Calculated properties

Formula & Space group & Functional & Result \\
\hline
Al$_{3}$P$_{2}$As & P3m1 & LDA & bulk modulus 85 GPa \\
LiLuTe$_{2}$ & P$\bar{3}$m1 & LDA (VWN) & calculated band gap 0.91 eV \\